Simulation summary

With ωB97M-V//r²SCAN+rVV10, we obtain for SiCl$_4$ over fluorinated m-HfO$_2$(001) (7.6 F_br per nm²) (undissociated, 0.95 molecules/nm²) (remark: not checked against measurements; one of several forms of this termination; the surface is metastable, as it has a lower form; at best metastable, as a reacted form is lower in r2SCAN+rVV10) an E$_{ads}$ (negative for stable adsorption) of -0.61 eV.

With rev-vdW-DF2//r²SCAN+rVV10, we obtain for 1,3-cyclohexadiene adsorbed on hydroxylated α-Al2O3(0001), with 15.3 bridging OH per nm² (undissociated, 0.73 molecules/nm²) (remark: not checked against measurements) an E$_{ads}$ (negative for stable adsorption) of -0.53 eV.

Calculations on (bis(trimethylsilyl)amido)diethylindium adsorbed on α-cristobalite SiO2(101) with 4.9 single silanols per nm² (coverage 0.61 per nm², intact) with rev-vdW-DF2//r²SCAN+rVV10 (remark: the same calculation in r2SCAN+rVV10 missed its lab check) yield an E$_{ads}$ (negative for stable adsorption) of -1.04 eV.

With r²SCAN+rVV10, we obtain for octafluorocyclobutane adsorbed on Si(100)-(2×1), with one OH and one H on each dimer, and every OH on the same side of the row (undissociated, 0.85 molecules/nm²) (remark: not checked against measurements) an E$_{ads}$ (negative for stable adsorption) of -0.39 eV.

Calculations on EtOH adsorbed on Ru(0001), with a full layer of H in fcc hollows (undissociated, 0.99 molecules/nm²) with rev-vdW-DF2 (remark: not checked against measurements) yield an E$_{ads}$ (negative for stable adsorption) of -0.32 eV.